Simulation summary

compound  space group  system  theory  remark  surface energy [J/m²]
Ge1 Sc2 Se2 Te2  Imm2  (010) face, 8.6 Å film  optB88-vdW  -  0.43
orthorhombic NiGe  Pnma  (100) face, 5.2 Å film  SevenNet-l3i5 (machine-learned potential)  -  1.14
C5 Hf1 Nb2 Ta2  Imm2  (010) face, 4.5 Å film  PBEsol  -  1.97
WMoSi4  C2/m  (100) surface, 7.8 Å film  PBEsol  -  2.68
YAgPb  P-62m  (10-10) surface, 19.6 Å film  PBE  -  1.03
CaF2-type PtAl2  -  (110) face, 8.3 Å film  MACE-MPA-0 (machine-learned potential)  -  1.14
Al1 Ga1 O3  R-3  (0001) face, 13.4 Å film  PBE+D3  doubtful: it includes the strain energy of another functional's geometry  1.68
La1 Nb1 O4  I4_1/a  (001) face, 11.7 Å film  PBE  -  0.62